First-principles data

Task: estimate the RPBE result for O interface diffusion at the Rh(111) ∥ TaN(0001) CSL interface (WC-type TaN, N termination) (16:13 coincidence cell, rotation angle 13.9°, TaN strained by 1.5% and 1.5%) (remark: the same calculation in r2SCAN missed its lab check; an idealized interface).
Answer: Q ∥ [-101] (incl. any defect formation) 2.25 eV, Q ∥ [1-21] (incl. any defect formation) 2.25 eV, activation energy difference relative to bulk diffusion, along the easiest direction 0.92 eV and Q_gb,min − Q_bulk + E_seg -0.59 eV

Q: What does r2SCAN+rVV10 give for the reaction Si-O + H2S → Si-SH + H-O of one molecule with one Si-O bond in P-doped silica glass (PSG, atomic P/Si = 1/8, Si32P4O74 supercell) (after reaction at a typical 1.62 Å bond between the Si under attack (4 O neighbors) and the leaving O (2 Si neighbors, bond angle 141°)) (remark: the glass is a bond-switching model; other bonds change too)?
A: The distance between the attacked Si and the leaving O is 3.63 Å, the distance between the attacked Si and the S of the molecule is 2.21 Å, the distance between the S of the molecule and the transferred H is 4.02 Å and the distance between the leaving O and the transferred H is 0.97 Å.

Q: What does r2SCAN+rVV10 give for the reaction Sn(NMe2)4 → Sn(NMe2)3* + NMe2* (dissociative adsorption) on bare ZrO2(-111) (monoclinic) (cell area 1.33 nm²) (remark: charges from the smooth valence density)?
A: The Bader charge Q_B (reacting O, TS) is -1.35 e, the Bader charge Q_B (reacting Zr, TS) is 2.66 e, the Bader charge Q_B (reacting Sn, TS) is 2.16 e and the Bader charge Q_B (reacting N, TS) is -1.25 e.

Q: What does HSE06 give for Pd on Ge's site in rutile GeO2 (space group P42/mnm) (remark: less sure for a partly filled d or f shell; the host's gap may be too narrow)?
A: The ε(0/1-) − E_v is 2.90 eV and the E_c − ε(0/1-) is 0.88 eV.

Q: What does DD-PBE0 on HSE06 geometries give for S on C's site next to Ti on Si's site in 4H-SiC (space group P63mc) (4H polytype, charge 0, spin 1, on the quasi-cubic site of C and the quasi-cubic site of Si, about C3v symmetry, nucleus: Ti with 4 C at 2.05 to 2.50 Å and 1 S at 2.31 Å, part of the defect and with the most spin) (remark: not checked against measurements)?
A: The C_Q(⁴⁷Ti) is 21.4 MHz.

Q: What does r2SCAN+rVV10 give for the reaction NH3(g) → N(surface) + 3/2 H2(g) on rearranged form of bare C54-TiSi2(001), after adsorbing 3.8 N per nm² (1.57 nm² cell) (remark: not checked against measurements; a rebuilt layer, which a real surface needn't reach)?
A: The integral reaction energy at this coverage, averaged from zero coverage is -0.73 eV.

Task: estimate the r2SCAN-D4//ωB97X-D3(BJ) result for the homogeneous gas-phase protolytic reaction between SiF(OCH3)3 and HF producing SiF2(OCH3)2 and CH3OH (remark: the same calculation in ωB97M-V missed its lab check on activation energies).
Answer: ΔH‡ (298 K, singlet path, vs. separated reactants) 35.1 kJ mol⁻¹

Q: What does HSE06 on r2SCAN geometries give for a Zn atom (bonded to 3 O and 1 H; to 4 O without the defect; 1.65 Å from the defect) at an O vacancy with one H 2.9 Å away (charge -1; as H on metal; the missing O was bonded to 1 Ga and 2 Zn; the metals nearest to the vacant site are Ga at 1.5 Å, Zn at 1.7 Å, Zn at 1.8 Å, Zn at 2.7 Å and Ga at 3.3 Å) in amorphous In-Ga-Zn oxide (In:Ga:Zn = 1:3:6) (remark: such values missed their lab check; a learned potential made the glass; metals trap two of the electrons, and in HSE06 such forms are almost never as stable as charge +1)?
A: The ⁶⁷Zn quadrupole coupling constant (C_Q) is 19.2 MHz.

Task: estimate the transition-state theory with Eckart tunneling on PW6B95-D3(BJ)//ωB97X-D3(BJ) result for the gas-phase ligand exchange Ti(N(CH3)2)2Cl2 + SiH2Cl2 → Ti(N(CH3)2)Cl3 + SiH2ClN(CH3)2 (remark: not checked against measurements; a lower saddle may exist).
Answer: log10 k_HPL at 100 °C (k in cm³/molecule/s) -18.9, log10 k_HPL at 200 °C (k in cm³/molecule/s) -18.5, log10 k_HPL at 300 °C (k in cm³/molecule/s) -18.2 and log10 k_HPL at 400 °C (k in cm³/molecule/s) -17.9

Task: estimate the harmonic transition-state theory on RPBE//rev-vdW-DF2 result for the reaction Rh(MeCp)(chd)* → Rh(MeCp)* + chd* on Rh(211) precovered with 7.9 NH per nm² (1.78 nm² cell, chd: 1,3-cyclohexadiene) (remark: DFT didn't follow the whole path; may be too fast, as any rise to the separated fragments isn't counted).
Answer: log10 of the reactive uptake coefficient at 300 °C, excluding site blocking by the layer -28.8

Q: What does RPBE//rev-vdW-DF2 give for H2 adsorbed on Si-terminated IrSi(011) (axes b < a < c) precovered with 7.6 Si per nm² (supercell area of 1.57 nm²) (remark: the same calculation in rev-vdW-DF2 missed its lab check on clean surfaces)?
A: The adsorbate binding energy (negative = attractive) is 0.04 eV and the change in E_ads with respect to the pristine surface (positive = less strongly bound) is 0.02 eV.

Task: estimate the HISS result for an O vacancy near the interface of orthorhombic Hf0.5Zr0.5O2(100) on amorphous SiO2 (5.0 Å into the amorphous SiO2 from interface 1, total charge 0, reaction: Si-Si + HF → Si-F + H-Si) (remark: one path at one site in one model; may include a change elsewhere in the stack; not checked against measurements).
Answer: energy change from the isolated neutral site and gaseous HF to the initial state -0.29 eV, TS energy referenced to the separated reactants, neutral site and gas-phase HF 1.24 eV and energy of the final state with respect to the neutral site plus free HF -1.97 eV

Q: What does r2SCAN+rVV10 give for the band of the bend of CH bonded to two C and Mo (mixed with the bend of CH bonded to two C and two Mo; C-C stretch of CH bonded to two C and Mo; the 4th highest in wavenumber of 6 such; one mode per cell) at the reacting site after the step aniline → NHPh* + H* (aniline dissociates at a bond to H) on clean Mo(110) surface (1.1 nm² surface cell) (remark: not checked against measurements; the product may have lower forms)?
A: The infrared intensity I_⊥ (per cell, field perpendicular to the surface plane) is 0.6 km/mol.

Task: estimate the rev-vdW-DF2//r2SCAN+rVV10 result for SiH3(NiPr2) adsorbed on fluorinated bixbyite In2O3(111) with 3.4 bridging F per nm² (associative (non-dissociative) adsorption at 0.56 nm⁻²) (remark: not checked against measurements; at best metastable, as a reacted form is lower in r2SCAN+rVV10; a bond of the surface opens).
Answer: electronic adsorption energy ΔE_ads, exothermic negative -0.79 eV

Task: estimate the PW6B95-D3(BJ)//ωB97X-D3(BJ) result for the homogeneous gas-phase protolytic reaction between Ta(CH3)3ClF and HF producing Ta(CH3)3F2 and HCl (remark: the same calculation in ωB97M-V missed its lab check on transition metals' reaction enthalpies).
Answer: ΔH_r(T = 298 K) -32.3 kJ mol⁻¹

Task: estimate the HISS result for a Ge vacancy near the Al2O3/Ge(001) interface (3.3 Å inside the Ge from Ge/Al2O3 interface 1 (top (001) face of Ge), site with 4 bonds to Ge) (remark: one site in one model; the defect moves or rebonds away from this site; its rebonding leaves an atom further out short of a bond; not converged with the cell's size; a charge may be bound only by the small cell; the same calculation in HSE06 missed its lab check).
Answer: Fermi energy relative to the Ge VBM at which charge states -1 and -2 are equally stable 0.79 eV

Task: estimate the HSE06 on r2SCAN geometries result for an O atom (bonded to 1 In, 1 Ga and 2 Zn; 3.15 Å from the defect) at an O vacancy (charge +2; the missing O was bonded to 3 In and 1 Zn; nearest metals In at 2.2 Å, Zn at 2.4 Å, In at 2.4 Å, In at 2.5 Å and Zn at 2.8 Å) in In-Ga-Zn oxide (amorphous, 2:1:3 metal atomic ratio) (remark: such values missed their lab check; a learned potential made the glass).
Answer: ¹⁷O C_Q 3.28 MHz

Task: estimate the r2SCAN result for vacancy-assisted W migration in ruthenium monosilicide (space group Pm-3m) (Ru-site species + V_Ru pair, chemical-potential range cut off by elemental precipitation or spontaneous vacancies, stability against other compounds not imposed) (remark: this method missed its lab check; may not be converged with the cell's size; diffusion in real samples may be far faster).
Answer: diffusion activation energy at the equilibrium vacancy concentration under Ru-rich conditions 4.86 eV and diffusion activation energy at the equilibrium vacancy concentration under Si-rich conditions 4.59 eV

Task: estimate the HSE06 result for a regular Si-O bond near the interface of amorphous Al2O3 on amorphous SiO2 (0.4 Å into the amorphous Al2O3 from interface 1, total charge 0, reaction: Si-O + H2 → Si-H + H-O) (remark: one path at one site in one model; more than one step, with one saddle converged; not checked against measurements).
Answer: TS energy referenced to the separated reactants, neutral site and gas-phase H2 3.10 eV

Task: estimate the TASK on r2SCAN geometries result for GaAs (F-43m) with P on 1.56% of the As sites (3.4×10²⁰ cm⁻³) (periodic array of neutral dopants, at the undoped r2SCAN lattice, no spin-orbit coupling) (remark: not checked against measurements).
Answer: VBM shift upon doping, with host-core alignment -0.006 eV, valence-band-edge spectral weight after doping 100 %, atom-projected weight of P at the valence band edge E_V 0.9 %, energy shift of the bottom of the conduction band on doping, with the cores of the host atoms lined up 0.000 eV, spectral weight retained by the conduction band edge 100 % and phosphorus character of the conduction band edge 0.8 %

Task: estimate the LAK on r2SCAN geometries result for a Ga atom (bonded to 4 O; 3.37 Å from the defect) at interstitial H (charge -1; as H on metal; nearest metals Ga at 1.6 Å, Zn at 2.2 Å, Zn at 2.8 Å, Ga at 2.9 Å and Ga at 3.0 Å) in amorphous Ga-Zn-O with Ga:Zn = 5:1 (remark: such values missed their lab check; a learned potential made the glass; usually not the lowest form at this charge; the sign means little, as η is near 1).
Answer: ⁷¹Ga NMR quadrupolar coupling parameter C_Q 10.8 MHz

Q: What does RPBE on r2SCAN geometries give for vacancy-assisted Mo migration in purple plague (space group Fm-3m) (substitutional on the Al site, paired with V_Al) (remark: not checked against measurements; activation energies built on it missed their lab check)?
A: The highest transition-state energy among the impurity hops, referenced to the ground-state impurity–vacancy complex is 2.32 eV.

Q: What does r2SCAN with a full core hole give for an O atom (neighbours Zn at 1.91 Å (which has 4 O), Ga at 1.95 Å (5 O), Zn at 2.01 Å (4 O), Zn at 2.02 Å (5 O)) in amorphous Ga-Zn-O with Ga:Zn = 1:2 (undefected host, quenched structure no. 4, broadening width 1 eV, energies corrected to reproduce the experimental peak in ZnO) (remark: such values missed their lab check; a learned potential made the glass)?
A: The E_onset (O K-edge, σ = 0.25 Mb) is 532.59 eV, the centroid energy of the O K-edge absorption spectrum between 528 and 548 eV is 539.05 eV, the photon energy of the 1st of 3 absorption maxima at the oxygen K edge is 534.6 eV, the position of the 2nd of 3 oxygen K-edge absorption peaks is 538.3 eV and the energy of the 3rd of 3 absorption maxima at the oxygen K edge is 541.1 eV.

Task: estimate the ωB97X-D3(BJ) result for gaseous As(OH)(OiPr)2 (name: hydroxydiisopropoxyarsine).
Answer: shortest As–O bond length (central atom to ligand) 1.766 Å, longest centre–ligand distance r_max(As–O) 1.787 Å, smallest ∠(O–As–O) 91 ° and widest O–As–O angle 103 °